| Formula | Space group | Method | Result |
|---|---|---|---|
| zincospiroffite (Zn2Te3O8) | - | r2SCAN shifted to the HSE06 gap | refractive index n (λ → ∞) 2.01; high-frequency dielectric constant ε_∞ 4.05; real refractive index (589 nm) 2.07; optical anisotropy Δn in the long-wavelength limit 0.138; optical birefringence at 589 nm 0.155; Abbe coefficient 27 |
| CuPt-ordered GaAs0.5P0.5 | - | r2SCAN | average QTAIM charge of Ga 0.84 e; average QTAIM charge of As -0.78 e; average QTAIM charge of P -0.90 e |
| O12 U1 Y6 | R-3, No. 148 | r2SCAN | modulus of elasticity in shear 63.0 GPa; E 165 GPa; Poisson's ratio (μ) 0.31; crystal density 5.98 g/cm3; bulk modulus B 147 GPa; universal anisotropy index A^U 0.46 |
| Co2 Mn1 Sn1 | P4/mmm, No. 123 | r2SCAN | logarithmic volume derivative of the magnetic moment 0.97; bulk modulus B 154 GPa |
| Cs1 F6 Hg1 Rb2 | P21/c, No. 14 | HSE06 | computed band gap 1.59 eV |
| Cl4 Os1 Sc4 | C2/c, No. 15 | r2SCAN | ⟨V_Bader⟩(Sc) 11.8 Å3; ⟨V_Bader⟩(Os) 34.6 Å3; ⟨V_Bader⟩(Cl) 27.7 Å3 |
| Al2 C1 Hf3 Ni1 | Fd-3m, No. 227 | r2SCAN | hafnium 5d density of states at the Fermi energy per eV per hafnium atom 0.74; nickel 3d density of states at the Fermi energy per eV per nickel atom 0.28; aluminum 3p density of states at the Fermi energy per eV per aluminum atom 0.28; carbon 2p density of states at the Fermi energy per eV per carbon atom 0.092 |
| Bi3 Rb3 S8 Zr1 | R-3m, No. 166 | r2SCAN+rVV10 shifted to the HSE06 gap | refractive index perpendicular to the c axis at 589 nm 3.13; refractive index n in the crystallographic c direction at λ = 589 nm 2.54 |